Simulation summary

| Crystal | Symmetry | Functional | Result |
|---|---|---|---|
| triclinic ZnInGaTeS3 | P1, #1 | r2SCAN+rVV10 | mean Zn Bader volume 14.2 Å^3; mean In Bader volume 20.0 Å^3; mean Ga Bader volume 13.7 Å^3; mean Te Bader volume 37.8 Å^3; mean S Bader volume 29.2 Å^3 |
| Y3PdPt2In2Sn | Amm2 | r2SCAN | elastic constant C11 126 GPa; elastic constant C12 90.7 GPa; elastic constant C13 93.2 GPa; elastic constant C22 174 GPa; elastic constant C23 70.9 GPa; elastic constant C33 168 GPa |
| trigonal SrSnGe | P3m1, #156 | HSE06 | calculated electronic band gap 0.00 eV |
| orthorhombic Ni2Ge | Pmmn, #59 | r2SCAN | V/N 11.7 Å^3/atom |
| triclinic TiV4W2 | P1, #1 | r2SCAN | unsigned on-site spin magnetic moment (Ti, w/ SOC) 0.21 μB |
| monoclinic Mg4Cu2Ga3 | C2/m, #12 | r2SCAN | mean Mg Bader volume 7.1 Å^3; mean Cu Bader volume 22.7 Å^3; mean Ga Bader volume 27.6 Å^3 |
| BiRhTeO6 | P-31c | r2SCAN + spin-orbit coupling | spin splitting ΔE_VB 0.00 meV; valence-band spin-splitting strength α_v 0.00 eV Å; spin splitting of the conduction band 0.00 meV; conduction-band spin-splitting coefficient α 0.00 eV Å |
| CaCoAs2O7 | P21/c | r2SCAN+U | effective mass of electrons at an angle of 5° to the normal of the (100) plane 0.46 m₀; effective electron mass at 5° to the c direction 0.49 m₀; electron effective mass along the b axis 0.54 m₀ |